First-principles data

* otherwise H-passivated (110) surface of Si, band of the rock of SiH2 bonded to Ge and Si (mixed with the rock of SiH3 bonded to Si; one mode per cell) at the reacting site after the step Si2H6(g) → Si2H5* + H* (at two bonded surface atoms (bare Ge and bare Ge)), simulation cell of 1.3 nm²: DFT (PBEsol) (remark: not checked against measurements; the product may have lower forms; less sure, as it couples to atoms that were held) infrared intensity (per cell, field normal to the surface) 0.4 km/mol
* hydroxylated (101) face of α-cristobalite SiO$_{2}$ with 4.9 OH nm⁻² present as single silanols, band of the Si-O stretch of OH bonded to Si (mixed with the bend of OH bonded to Si; motion of the slab's own bonds; 2 modes per cell) at the reacting site before the step Mo(CO)6 → Mo(CO)5* + CO, simulation cell of 1.6 nm²: DFT (PBEsol) (remark: not checked against measurements) infrared intensity (per cell, field normal to the surface) 170 km/mol